Calculations on a Si dangling bond (backed by three C) with B in place of the Si near the interface of SiO2 on the polar faces of 4H-SiC (model 3) (0.7 Å into the 4H-SiC from interface 1, the Si face, (0001), of 4H-SiC against SiO2) with HSE06 hybrid DFT (remark: one site in one model) yield a net spin moment (charge state -2) of 0.00 μB, a length of the B atom's shortest bond, to C (charge state -2) of 1.683 Å and an intrinsic atomic orbital (IAO) charge of the B atom (charge state -2) of -0.23 e.

With DD-r2SCAN, we obtain for an Al–Al defect pair (Al_Ge–Al_Ge) in tetragonal germanium(IV) oxide (in its lowest form at each charge) (remark: the pair may not be bound; not checked against measurements) a relaxation volume (charge -2, Fermi level at the valence band top) of 0.9 Å³, a relaxation volume (charge -2, Fermi level at the conduction band bottom) of -15.8 Å³, a slope of the formation energy with tensile biaxial strain in the (001) plane (charge -2, Fermi level at the valence band top) of -41 meV/% and a slope of the formation energy with tensile strain under uniaxial stress along [100] (charge -2, Fermi level at the valence band top) of -11 meV/%.

Calculations on one He atom in SnO₂ in non-crystalline form (at one cell's bottleneck, in a ring of 4 Sn and 4 O atoms, centred 1.54 Å from the nearest atom of the undisturbed glass, closest contact He to O 1.95 Å) with PBE0-D3(BJ) on r2SCAN+rVV10 geometries (remark: not checked against measurements; a learned potential made the glass; bonds of the glass change) yield a barrier to permeation (highest point of the easiest path through the glass, relative to the free gas) of 1.43 eV and a barrier to diffusion (highest point of the easiest path through the glass, relative to the lowest site) of 1.18 eV.

With PBEsol + Kubo-Greenwood, we obtain for randomly placed interstitial O atoms in CoSi [P213] (3.1 per 100 lattice sites, begun with parallel moments, atoms at rest, averaged over directions, two spin channels in parallel) (remark: not checked against measurements; spin mixing could raise it; unreliable and perhaps mostly an artifact, as the method gives even the perfect crystal a sizable resistivity; the host has few or slow carriers, so it may be off severalfold) a residual resistivity of 513 μΩ cm and a residual resistivity per defect concentration of 160 μΩ cm per % of sites.

Calculations on a Sc–H defect pair (Sc_Si–Hᵢ) in 4H-carborundum [P6₃mc] (4H polytype, charge -2, on the Si site with 4 C at 1.88 to 1.89 Å, atom: Sc with 1 H at 1.84 Å and 4 C at 2.12 to 2.16 Å, part of the defect) with PBEsol ΔSCF on r2SCAN geometries (remark: such values missed their lab check, which had only other elements) yield a core-level Sc 2p binding-energy shift (relative to Sc on Si's site at charge -1) of -0.59 eV.

Calculations on the reaction P2(g) → P2* (adsorption of a growth species) on clean InAs(111)B-2×2 (1.92 nm² cell) with HSE06-D3(BJ)//r2SCAN+rVV10 (remark: not checked against measurements; a bond of the slab itself opens) yield an adsorption energy (negative if bound) of -1.08 eV.

With r2SCAN ΔSCF on r2SCAN+rVV10 geometries, we obtain for a Mo atom (bonded to 2 O and 2 Cl, and to 2 N of the surface) of intact adsorbed MoO2Cl2 on GaN(101̄0) with 1 ML of NH₂ on Ga and 1 ML of H on N (1 ML = one per top-layer atom of that element) (coverage 1.01 per nm²) (remark: its lab check passed, but had no case like this; its calibration, in a metal, may not carry over; less sure, as electrons probably drifted into a level that the hole pulls down; functionals disagree widely; less sure for a transition metal in a compound) a core-level Mo 3d5/2 binding energy (from the vacuum level of the adsorbate-free surface, calibrated to one measured line) of 236.23 eV.

Calculations on an In atom (bonded to 5 O; 2.83 Å from the defect) at interstitial H (charge -1; as a hydroxyl; nearest metals In at 2.5 Å, In at 2.6 Å, In at 2.8 Å, In at 2.9 Å and In at 3.0 Å) in am-In₂O₃ with LAK on r2SCAN geometries (remark: such values missed their lab check, which had only other elements; a learned potential made the glass; it may ionize in a larger cell; metals trap two of the electrons, and in HSE06 such forms are almost never as stable as charge +1; includes a lasting rearrangement of the glass) yield a quadrupole coupling C_Q of ¹¹⁵In of -264 MHz.

Calculations on a surface Pd atom (bonded to H and 9 Pd, and to Si of the adsorbate; 0.1 Å above the adsorbate-free surface's top heavy atom; one of 3 alike) beside reacted SiH3(NiPr2) (split into C6H14NSi (on Pd) and 3 × H (on Pd)) on adsorbate-free Pd(111) (coverage 0.95 per nm²) with r2SCAN+rVV10 (remark: other products may be lower) yield a bond length Pd-H of 1.84 Å, a shortest bond length Pd-Pd of 2.74 Å, a longest bond length Pd-Pd of 2.83 Å and a bond length Pd-Si (to the adsorbate) of 2.25 Å.

Calculations on a substrate-free layer, 1.24 nm thick, parallel to the (100) plane of cobalt disilicide [Fm3̄m] (9 atomic layers, both faces Si-terminated, with 7.1 H atoms/nm² adsorbed in an ordered layer on the top face, 300 K, current along [011], by projection on atomic spheres) with r2SCAN meta-GGA yield a share of the ballistic conductance (on the adsorbed H) of 0.3 %.

With r2SCAN ΔSCF on r2SCAN+rVV10 geometries, we obtain for a C atom (bonded to 3 H and Al; C-Al 1.97 Å) of intact adsorbed AlMe3 on low quartz SiO₂(101̄0) with 7.6 vicinal hydroxyls per nm² (coverage 0.76 per nm²) (remark: its lab check passed, but had no case like this) a core-level C 1s binding energy (from the vacuum level of the adsorbate-free surface, calibrated to one measured line) of 288.32 eV.

Calculations on one H2O molecule in amorphous Nb2O5 (at one cell's bottleneck, centred 1.68 Å from the nearest atom of the undisturbed glass, closest contact H to O 1.69 Å, at the transition state) with r2SCAN+rVV10 (remark: a learned potential made the glass; bonds of the glass change; for the intact gas, which may also react with the glass; what the saddle joins is unconfirmed; the barrier is only a lower bound for its path; one of the path's saddles is unconfirmed, so the barrier may be too low; a lower path may be missing) yield a harmonic wavenumber of the guest with the glass held still (highest mode) of 3550 cm-1, a harmonic wavenumber of the guest with the glass held still (2nd highest mode) of 3330 cm-1, a harmonic wavenumber of the guest with the glass held still (3rd highest mode) of 1580 cm-1, a harmonic wavenumber of the guest with the glass held still (4th highest mode) of 920 cm-1, a harmonic wavenumber of the guest with the glass held still (5th highest mode) of 720 cm-1 and a harmonic wavenumber of the guest with the glass held still (6th highest mode) of 460 cm-1.